compound & space group & functional & strongest IR peak position [cm⁻¹] & intensity of the strongest IR band [km/mol] & summed IR intensity ΣI_IR [km/mol] & highest LO frequency of the IR-active modes [cm⁻¹] \\
\hline
Ba4 In1 Ir1 O8 & Cmmm, #65 & r2SCAN and HSE06 & 575 & 1697 & 11686 & 671 \\
LaSiBO5 & P31 & DFT (r2SCAN) & 868 & 1694 & 7163 & 1144 \\
Ba3 Fe1 O7 Sb1 & I4mm, #107 & r2SCAN+U and HSE06 & 262 & 3863 & 9969 & 716 \\
KNa2BN2 & I4/mmm & DFT (r2SCAN) & 1690 & 1551 & 2668 & 1766 \\
BaZn3V2O8(OH)2 & R-3m & DFT (r2SCAN) & 3031 & 8917 & 20291 & 3123 \\
GeAsTe & Pnna & r2SCAN+rVV10 and r2SCAN & 211 & 51.8 & 208 & 286 \\
MgIn2GeO6 & R3 & DFT (r2SCAN) & 472 & 2113 & 6921 & 679 \\
Ba1 La2 Mg1 O5 & Immm, #71 & DFT (r2SCAN) & 250 & 2194 & 7446 & 723 \\